According to HSE06 hybrid DFT, ordered ZnSe0.75S0.25 in P-43m, cubic has a HSE06 conduction-band complexity factor of 1, a HSE06 conduction-band effective mass in the light-mass direction of 0.16 m0, an effective mass m* of electrons along the axis of largest mass from the HSE06 hybrid functional of 0.16 m0, a minimum vertical separation between the two lowest conduction bands near the CBM (HSE06) of 1.17 eV, an assured electron complexity factor (HSE06) of 1 and an assured conduction-band density of states effective mass at the HSE06 level of 0.15 m0.

At the HSE06 hybrid DFT level, MgZn2S3 in Cmc2_1, orthorhombic shows a HSE06 conduction-band complexity factor of 1, a HSE06 conduction-band effective mass in the light-mass direction of 0.22 m0, an effective mass m* of electrons along the axis of largest mass from the HSE06 hybrid functional of 0.25 m0, a minimum vertical separation between the two lowest conduction bands near the CBM (HSE06) of 0.92 eV, an assured electron complexity factor (HSE06) of 1 and an assured conduction-band density of states effective mass at the HSE06 level of 0.23 m0.

At the HSE06 hybrid DFT level, spinel ZnGa2O4 in Fd-3m, cubic shows a HSE06 conduction-band complexity factor of 1, a HSE06 conduction-band effective mass in the light-mass direction of 0.28 m0, an effective mass m* of electrons along the axis of largest mass from the HSE06 hybrid functional of 0.28 m0, an assured electron complexity factor (HSE06) of 1, an assured conduction-band density of states effective mass at the HSE06 level of 0.28 m0 and a smallest HSE06 direct gap between the first and second conduction bands near the band edge (up to 5 eV) of 3.56 eV.

At the HSE06 hybrid DFT level, RaGeS3 in P2_1/c, monoclinic shows a HSE06 conduction-band complexity factor of 4.1, a HSE06 conduction-band effective mass in the light-mass direction of 0.45 m0, an effective mass m* of electrons along the axis of largest mass from the HSE06 hybrid functional of 2.27 m0, a minimum vertical separation between the two lowest conduction bands near the CBM (HSE06) of 0.10 eV, an assured electron complexity factor (HSE06) of 4.1 and an assured conduction-band density of states effective mass at the HSE06 level of 2.46 m0.